Calculated properties

crystal  space group  system  method  remark  result  observed
spinel ZnGa2O4  Fd-3m  -  PBE  -  formation enthalpy -1.8 eV/atom  -
Ti2Nb2MoC5  R-3m, #166  -  r2SCAN+rVV10  -  DOS within ~0.2 eV of EF 0.315 states/eV per atom  -
MnPbSTe  R3m, #160  -  PBEsol  not the ground state  highest spin magnetic moment among all atomic sites 4.212 μB  -
PtSTe  Cm, #8  -  PET-OMat-S (machine-learned potential)  -  formation enthalpy -0.2 eV/atom  -
La2MnSiO6  P-1  -  PW91  not the ground state; doubtful  direction-averaged hole mass mh (harmonic mean) 1.587 m_e  -
Cu5AuSn2  Amm2  -  PET-OMAD-S (machine-learned potential)  -  formation enthalpy 0.0 eV/atom  -
eta2-AlCu  C2/m  started as P-1  r2SCAN  -  DOS within ~0.2 eV of EF 0.203 states/eV per atom  -
hexagonal zinc selenide  -  -  PBE0@PBE  -  calculated lowest direct bandgap 2.865 eV  band gap 2.8 eV (wurtzite, 0 K, direct)